Simulation summary

According to r2SCAN meta-GGA, Zn on W's site in amorphous W50Si20N30 (mean over sites) (remark: not checked against measurements; a learned potential made the glass; only 2 sites gave a value; sites were chosen for an easy hop of the host's atom) has a jump barrier into an adjacent tungsten vacancy of 0.34 eV.
At the RPBE on r2SCAN geometries level, Ge_W in a-W39Si23N38 (averaged over sites) (remark: not checked against measurements; a learned potential made the glass; other atoms move most in some hops; some hops don't start from their lowest state; some hops end in hardly any well; sites were chosen for an easy hop of the host's atom) shows a jump barrier into an adjacent tungsten vacancy of 0.59 eV.